Calculated properties

DD-PBE0 on HSE06 geometries run on GaN, complex formed by substitutional cadmium on the gallium site and substitutional manganese on the gallium site (Cd_Ga–Mn_Ga), charge +1, spin 1, about Cs symmetry, nucleus: Mn with 4 N at 1.74 to 1.83 Å, part of the defect and with the most spin (remark: not checked against measurements) finished: ⁵⁵Mn quadrupole coupling constant CQ = 15.0 MHz